DFT (LDA) predicts that CdBrCl (Cm) has a volume of 24.2 Å³ per atom. PBE+D3(BJ) predicts that Hf$_2$TeSe$_3$ (P$\bar{3}$m1) has a volume of 25.5 Å³ per atom.